* NbMn2Te6 (C2/m, #12): rVV10 (remark: without LO-TO splitting) highest Γ-point phonon frequency 243 cm-1
* HfSeCl2 (R3m, #160): LDA (remark: without LO-TO splitting) highest Γ-point phonon frequency 360 cm-1
* C8H4As2 (P21/c, #14), at a pressure of 4 GPa: r2SCAN+D3(BJ) (remark: without LO-TO splitting) highest Γ-point phonon frequency 3199 cm-1
* HgSnBi2 (Fm-3m, #225): PET-OMAD-S (machine-learned potential) (remark: without LO-TO splitting) highest Γ-point phonon frequency 85 cm-1